Calculated properties

rutile NbO2 [P42/mnm], compare: structure; RPBE against the same structure; ΔE (RPBE) relative to the lower-lying structure in the trial report 35 meV per atom
CdKAs [No. 194], compare: structure; RPBE against the same structure; ΔE (RPBE) relative to the lower-lying structure in the trial report -9 meV per atom
OsO2 [I4/m], compare: structure; RPBE against the same structure; ΔE (RPBE) relative to the lower-lying structure in the trial report 60 meV per atom
NaInF4 [I41/amd], compare: structure; RPBE against the same structure; ΔE (RPBE) relative to the lower-lying structure in the trial report 90 meV per atom
alpha-molybdenum trioxide [No. 62], compare: structure; RPBE against the same structure; ΔE (RPBE) relative to the lower-lying structure in the trial report 22 meV per atom
TaON (tantalum oxynitride) [No. 11], compare: structure; RPBE against the same structure; ΔE (RPBE) relative to the lower-lying structure in the trial report 64 meV per atom
YIr2Si2 [P4/nmm], compare: structure; RPBE against the same structure; ΔE (RPBE) relative to the lower-lying structure in the trial report 20 meV per atom
ZnTi2N [No. 194], compare: structure; RPBE against the same structure; ΔE (RPBE) relative to the lower-lying structure in the trial report 22 meV per atom